First-principles data

crystal, space group, case, expt., method, remark, result
tetragonal Ca₃Hf₂O₇, I4/mmm, -, -, DFT-r2SCAN, -, mean electron mass 0.53 electron masses
AuPO4, I-4, -, -, DFT-HSE06, -, volume 12.7 Å³ per atom
CaZrIr2Al, I-4m2, -, -, PET-OMat-S (machine-learned potential), without LO-TO splitting, top optical phonon 310 cm⁻¹
monoclinic F₃W, C2/m, biaxially strained by +1.6% in the (001) plane, -, rVV10, -, calculated band gap 0.54 eV
CaRhN, P42/mmc, -, -, DFT-r2SCAN, -, lattice constant a 3.743 Å; lattice constant c 6.868 Å; density 5.418 g/cm³; mean distance to the nearest neighbour 2.094 Å
BaCuSn, P63/mmc, -, -, DFT-HSE06, -, volume 30.8 Å³ per atom
monoclinic Cu₂SSeSiTe, P2₁, -, -, DFT (LDA), -, volume 20.3 Å³ per atom
beta-GaS, P6₃/mmc, "+3.38% shear, axes [11̄00] and [112̄0]", -, rVV10, -, lowest optical phonon at the zone centre (negative if imaginary) 22.53 cm⁻¹
tetragonal RuV₂, I4/mmm, -, -, rMS-RPBEl, -, density of states within about 0.2 eV of the Fermi level 0.710 states/eV per atom; mean Fermi velocity 4.203 10⁵ m/s
Ta3W5, I-4m2, -, -, DFT-HSE06, doubtful: it includes the strain energy of another functional's geometry, energy of formation -0.08 eV per atom
triclinic Br₂Cl₄PdSe₂, P1̄, at p = 2 GPa, -, r²SCAN+D3(BJ), without LO-TO splitting, top optical phonon 395 cm⁻¹
tetragonal AlMoV₄, P4/mmm, -, -, DFT-PBEsol, -, volume 13.6 Å³ per atom
tetragonal Al₂CuTi₃, P4/mmm, -, -, DFT (LDA), -, density of states within about 0.2 eV of the Fermi level 0.789 states/eV per atom
VCuPd2, F222, -, -, DFT-r2SCAN, -, density 9.881 g/cm³; mean distance to the nearest neighbour 2.620 Å; mean distance from Pd to its 12 nearest neighbours 2.692 Å; mean distance from Cu to its 12 nearest neighbours 2.692 Å
hexagonal Cu₃Mo₂Ni, P6̄m2, at the lattice parameters of Mo₂Ru₃Ni, -, PET-OMat-S (machine-learned potential), without LO-TO splitting, top optical phonon 248 cm⁻¹
Zr2CSi, Pmc21, -, -, r²SCAN+D3(BJ), -, volume 14.5 Å³ per atom
monoclinic HfO₂, P2₁/c, biaxially strained by +2% in the (010) plane, "unstrained HfO2 (monoclinic, P21/c): thermal conductivity 1.67 W/(m K) (311 K)", DFT-r2SCAN, -, lowest optical phonon at the zone centre (negative if imaginary) 106.7 cm⁻¹; mean lattice thermal conductivity at 300 K 9.324 W/(m K); mean lattice thermal conductivity at 300 K with a single isotope of each element 9.350 W/(m K)
orthorhombic AlN₆Sc₄Y, Amm2, -, -, WC, doubtful: it includes the strain energy of another functional's geometry, energy of formation -1.82 eV per atom
trigonal Pb₄S₃Se₃Te₂, P3m1, -, -, r²SCAN+rVV10, without LO-TO splitting, top optical phonon 262 cm⁻¹
monoclinic B₂MgS₃Se, Cm, "ε_biax = +2.25% in the (100) plane, all other strains zero", -, PET-OMat-S+D3(BJ) (machine-learned potential), without LO-TO splitting, top optical phonon 746 cm⁻¹
trigonal MoNbW₄, P3m1, -, -, PET-OMat-S (machine-learned potential), -, volume 16.4 Å³ per atom
tetragonal Be₂CdHgS₄, I4̄, -, -, DFT-PBEsol, -, bulk modulus 77 GPa
hexagonal Cr₃Ge₂Sn, P6/mmm, -, -, DFT-r2SCAN, -, lowest optical phonon at the zone centre (negative if imaginary) 86.26 cm⁻¹
orthorhombic GeHf, Pnma, -, -, DFT-HSE06, -, density of states within about 0.2 eV of the Fermi level 0.163 states/eV per atom
Cd2HgMgSe4, Pmm2, -, -, MACE-MPA-0 (machine-learned potential), -, bulk modulus 40 GPa
tetragonal GeMgS₄Tl₂, I4̄2m, -, -, DFT (LDA), -, energy of formation -0.71 eV per atom
tetragonal AuPdSi₂Sr, I4̄m2, -, -, PET-OMAD-S (machine-learned potential), -, elastic constant C44 58.69 GPa; Poisson's ratio (Hill average) 0.292; longitudinal speed of sound in a polycrystal 4.511 km/s; transverse speed of sound in a polycrystal 2.445 km/s; elastic Debye temperature 306.6 K
rhombohedral BeCd₂Te₄Zn, R3m, -, -, DFT-PBEsol, -, energy of formation -0.32 eV per atom
orthorhombic AgLiPd₂Ti₂, Amm2, -, -, WC, -, energy of formation -0.33 eV per atom
VNb, Cmmm, -, -, DFT-PBEsol, -, volume 15.3 Å³ per atom
orthorhombic AsGa₄PSb₂, Pmm2, +0.75% [010] uniaxial strain, -, DFT (LDA), -, volume 24.3 Å³ per atom
cubic BeO₂, Pa3̄, -, -, ωB97X, -, volume 6.7 Å³ per atom